{"formula": "MgGa2SnN4 (210) surface", "sg": "Pmn21", "xc": "r²SCAN+rVV10", "surface formation energy [J m⁻²]": 1.92}
{"formula": "SiS (100) surface", "sg": "Pnma", "xc": "r²SCAN+rVV10", "workfunction [eV]": 4.10}
{"formula": "Cu2Ga2SeS3", "sg": "C2", "xc": "DFT (r2SCAN)", "bulk elastic modulus [GPa]": 81}
{"formula": "stannite Cu2HgGeTe4", "xc": "DFT (r2SCAN)", "D_calc [g/cc]": 6.59, "formation energy ΔE_cp relative to the most competing phases [meV atom⁻¹]": 1, "atomisation energy per atom [eV atom⁻¹]": 2.80, "lab value": "density = 6.743 g/cm³ (tetragonal, calculated from X-ray cell)"}
{"formula": "Fe3Rh (100) surface", "sg": "P4/mmm", "xc": "DFT (r2SCAN)", "surface formation energy [J m⁻²]": 2.39}
{"formula": "MgHgZn2Se4", "sg": "I-42m", "xc": "r²SCAN+rVV10", "bulk elastic modulus [GPa]": 59}
{"formula": "Cu3Mg2O5", "sg": "Cmmm", "xc": "r²SCAN+U", "atomic volume [Å³ per atom]": 10.2}
{"formula": "alpha-SrTa2O6", "xc": "r²SCANh", "remark": "without LO-TO splitting", "ω_max(Γ) [cm⁻¹]": 925}
{"formula": "Sr3GeBr2", "sg": "C2/m", "case": "temperature: 300", "xc": "DFT (r2SCAN)", "lattice thermal conductivity along the c axis at 300 K (BTE, r2SCAN) [W/m·K]": 0.49}
{"formula": "BaCuBi", "sg": "P63/mmc", "xc": "DFT (PBEsol)", "shear modulus of elasticity [GPa]": 27, "Young's modulus (Y) [GPa]": 68}
{"formula": "BaBi2O6", "sg": "P-31m", "xc": "DFT (r2SCAN)", "D_calc [g/cc]": 6.86, "formation energy ΔE_cp relative to the most competing phases [meV atom⁻¹]": -9, "atomisation energy per atom [eV atom⁻¹]": 4.10}
{"formula": "RbScO2", "sg": "P63/mmc", "case": "temperature: 300, mass of: Sc, mass: 167.3", "xc": "Boltzmann equation in r²SCAN, with Sc's mass set to 167.3", "share of κ_lat due to interband phonon tunnelling at 300 K (r2SCAN, Boltzmann equation, mass substitution on one element) [%]": 2.00, "four-phonon scattering fraction for heat-carrying modes at 300 K from the Boltzmann transport equation with r2SCAN and an altered atomic mass for one element [%]": 12.0, "κ-weighted median phonon MFP at 300 K with mass substitution on one element (Boltzmann transport, r2SCAN meta-GGA) [nm]": 20.2, "κ_L along a at 300 K (BTE, r2SCAN, one element's mass modified) [W/m·K]": 11.18, "r2SCAN lattice thermal conductivity κ_lat in the b direction at 300 K from the Boltzmann transport equation with one element's mass altered [W/m·K]": 11.18, "c-axis lattice thermal conductivity at 300 K from the Boltzmann transport equation in r2SCAN with the atomic mass of one element altered [W/m·K]": 5.97}